Calculated properties

r²SCAN run on tetragonal ordered Mg0.5Cd0.5At2 (space group I-4, #82), (1,1) superlattice finished: mh* (harmonic average over directions) = 0.668 m_0
TASK run on Ta2AsP (space group Imm2), 3 + 3 superlattice finished: density of states within about 0.4 eV of the Fermi energy = 0.157 states/eV per atom
GGA-PBEsol run on hexagonal ordered Ba0.5Sr0.5AuSi (space group P-6m2, #187), (2,2) superlattice finished: density of states within about 0.4 eV of the Fermi energy = 0.598 states/eV per atom
GGA-PBEsol run on HfZrInN (space group P2/m), 1 + 1 superlattice finished: E_form = -1.2 eV per atom
LDA run on hexagonal ordered Ti0.75Hf0.25 (space group P6_3/mmc, #194) (remark: doubtful: it includes the strain energy of another functional's geometry) finished: E_form = 0.0 eV per atom
GGA-PBEsol run on CdZn2SeTe2 (space group C222) finished: E_form = -0.3 eV per atom
MACE-MPA-0 (machine-learned potential) run on orthorhombic ZnGaPO (space group Pmc2_1, #26) finished: modulus of rigidity (Hill average) = 34.35 GPa, VRH Young's modulus = 92.08 GPa, highest zone-center phonon frequency of the computed cell = 397.2 cm⁻¹, Poisson's ratio (Voigt–Reuss–Hill average) = 0.340, polycrystalline longitudinal sound velocity = 5.502 km s⁻¹, transverse elastic wave velocity in the polycrystal = 2.708 km s⁻¹
PET-OMat-S (machine-learned potential) run on orthorhombic CoNiFeCu (space group Pmm2, #25), (1,1) superlattice finished: E_form = 0.1 eV per atom
GGA-PBEsol run on trigonal Na2SrSeS (space group P3m1, #156), (1,1) superlattice finished: E_form = -1.5 eV per atom
optPBE-vdW run on hexagonal ZnCoPd6 (space group P-6m2, #187), (1,1) superlattice finished: magnetization M = 0.4 μ_B/atom
HSE run on ZnSiAsP (space group I212121), 1 + 1 superlattice (remark: doubtful) finished: electron effective mass m* = 0.34 m_0
r²SCAN run on CuInSeS (space group Pm), 2 + 2 superlattice finished: modulus of rigidity (Hill average) = 25.14 GPa, VRH Young's modulus = 67.08 GPa, Poisson's ratio (Voigt–Reuss–Hill average) = 0.334, polycrystalline longitudinal sound velocity = 4.378 km s⁻¹, transverse elastic wave velocity in the polycrystal = 2.186 km s⁻¹, Debye temperature derived from elastic moduli = 257.4 K
LDA run on orthorhombic TaMoIrRh (space group Pmmm, #47) finished: density of states within about 0.4 eV of the Fermi energy = 0.783 states/eV per atom
HSE run on tetragonal MgZnC (space group P4/nmm, #129), (1,1) superlattice finished: onset energy of strong light absorption (abs. coeff. 10/μm) = 3.198 eV, reflectance at 589 nm = 25.87 %, refractive index at 589 nm = 3.056, imaginary refractive index (589 nm) = 0.200, refractive index at 193 nm = 2.669, imaginary refractive index (193 nm) = 1.896
r²SCAN run on cubic Ir3Sn (space group Pm-3m, #221) finished: density of states within about 0.4 eV of the Fermi energy = 0.960 states/eV per atom
r²SCAN run on tetragonal ErIrSi3 (space group I4mm, #107) finished: E_form = -0.8 eV per atom
r²SCAN run on monoclinic ordered CaRhSi0.5Ge0.5N (space group P2_1/m, #11), (2,2) superlattice finished: E_form = -1.0 eV per atom
LDA run on orthorhombic Nb2NiRu (space group Pmmm, #47), (3,3) superlattice finished: density of states within about 0.4 eV of the Fermi energy = 1.026 states/eV per atom
LAK run on tetragonal ScAuCd (space group P4/mmm, #123) finished: density of states within about 0.4 eV of the Fermi energy = 0.453 states/eV per atom
OFR2 run on tetragonal Gd2SbO2 (space group I4/mmm, #139) finished: magnetization M = 2.8 μ_B/atom
r²SCAN run on rhombohedral Li4ReWS6 (space group R32, #155), (2,2) superlattice finished: cell volume per atom = 15 Å³ per atom
r²SCAN run on orthorhombic KGaOS (space group Pmm2, #25) finished: density = 3.182 g cm⁻³, mean nearest-neighbor separation = 2.179 Å, cell length a = 3.305 Å, unit cell dimension b = 3.750 Å, unit cell dimension c = 6.606 Å, mean interatomic distance between sulfur and its 2 nearest neighbouring atoms = 2.273 Å
GGA-PBEsol run on orthorhombic CoNiCuSn (space group Amm2, #38), (1,1) superlattice finished: density = 9.791 g cm⁻³, mean nearest-neighbor separation = 2.520 Å, cell length a = 4.212 Å, unit cell dimension b = 5.215 Å, unit cell dimension c = 9.262 Å, mean interatomic distance between nickel and its 12 nearest neighbouring atoms = 2.614 Å
HSE run on orthorhombic ordered Mg0.25Hg0.25Cd0.5Se (space group P222_1, #17), (2,2) superlattice finished: E_form = -0.8 eV per atom
r²SCAN run on hexagonal EuZnGe (space group P6_3/mmc, #194) finished: cell volume per atom = 23 Å³ per atom
OFR2 run on tetragonal Zr4Ta2BiSb (space group P4/mmm, #123), (2,2) superlattice finished: E_form = -0.3 eV per atom
PET-OMat-S (machine-learned potential) run on orthorhombic Fe2Ni5Pd5 (space group Pmma, #51), (2,2) superlattice finished: E_form = -0.1 eV per atom
GGA-PBEsol run on tetragonal ZrNi2Ge2 (space group I4/mmm, #139) finished: density of states within about 0.4 eV of the Fermi energy = 0.650 states/eV per atom
MACE-MPA-0 (machine-learned potential) run on tetragonal SrLi2O2 (space group I4_1/amd, #141) finished: cell volume per atom = 14 Å³ per atom
M08-HX run on Rb4CuAgP2 (space group C2/m), 1 + 1 superlattice finished: computed band gap = 3.3 eV
GGA-PBEsol run on monoclinic magnesium silicon nitride (MgSiN2) (space group Cm, #8) (remark: doubtful) finished: mh* (harmonic average over directions) = 1.286 m_0
GGA-PBEsol run on tetragonal Ti4CrMoCo2 (space group P4/mmm, #123), (1,1) superlattice finished: density = 7.023 g cm⁻³, mean nearest-neighbor separation = 2.591 Å, cell length a = 4.242 Å, unit cell dimension c = 6.007 Å, mean interatomic distance between chromium and its 8 nearest neighbouring atoms = 2.615 Å, mean interatomic distance between molybdenum and its 8 nearest neighbouring atoms = 2.615 Å